Compound & Space group & Case & Theory & Remark & Result \\
\hline
vanadium boride (V$_{3}$B$_{2}$) & P4/mbm, tetragonal & (001) biaxial strain, ε = -1.6% & SCAN & - & power reflection coefficient at 589 nm 54.70 %; index of refraction n for 589 nm light 3.629; k at 589 nm 3.259; index of refraction n for 193 nm light 1.969; k at 193 nm 2.301 \\
Al-Ni-Cu compound AlNi$_{2}$Cu$_{5}$ & C2/m, monoclinic & - & EAM (force field) & - & atomic volume 12.1 Å³/atom \\
ruthenium bismuth oxide (RuBi$_{2}$O$_{6}$) & C2/m, monoclinic & (100) biaxial strain, ε = +0.8% & r2SCAN & - & N(E) within ~0.4 eV of E$_{F}$ 0.295 states/eV per atom; elastic strain energy 1.148 meV atom⁻¹; average in-plane normal stress (+ tensile, − compressive) 1.889 GPa \\
La3O4At & P4/mmm & - & PBEsol & - & electron band mass 0.29 mₑ \\
HfSn$_{4}$S$_{8}$Se$_{2}$ & C2/m, monoclinic & - & r2SCAN+D3(BJ) & - & theoretical E$_{g}$ 0.83 eV \\
scandium iron oxide (Sc$_{3}$FeO$_{6}$) & R$\bar{3}$, rhombohedral & - & PBEsol+SOC & not the ground state & highest spin magnetic moment among all atomic sites 3.930 μ_B; maximum absolute local orbital moment 0.193 μ_B \\
Y-Pd-Al compound YPdAl$_{5}$ & P4/mmm, tetragonal & - & HSE06 & - & theoretical E$_{g}$ 0.00 eV \\
W$_{2}$MoSiC$_{4}$ & P3m1, trigonal & - & HISS & - & N(E) within ~0.4 eV of E$_{F}$ 0.378 states/eV per atom \\
Y-Ni-Pb compound YNi$_{2}$Pb & P6$_{3}$/mmc, hexagonal & - & PET-OMat-S (machine-learned potential) & - & Voigt–Reuss–Hill shear modulus 41.03 GPa; modulus of elasticity (Hill average) 108.2 GPa; elastic stiffness c11 163.5 GPa; elastic stiffness c12 84.80 GPa; elastic stiffness c13 68.93 GPa; elastic stiffness c33 130.5 GPa \\
Ti-Al compound Ti$_{2}$Al$_{7}$ & Fmmm, orthorhombic & - & WC & - & N(E) within ~0.2 eV of E$_{F}$ 0.515 states/eV per atom \\
PdPt2Sb2 & R-3m & - & PBEsol & - & atomic volume 19.5 Å³/atom \\
In$_{6}$AlP$_{3}$As$_{4}$ & R3m, rhombohedral & - & PBEsol & - & atomic volume 21.0 Å³/atom \\